Compound & Space group & Method & VB spin splitting [meV] & Valence-band spin-splitting coefficient α [eV Å] & Spin splitting Δ_CB [meV] & Spin-splitting strength α in the conduction band [eV Å] \\
\hline
monoclinic Sr₂NbN₃ & No. 15 & r2SCAN + SOC & 0.00 & 0.00 & 0.00 & 0.00 \\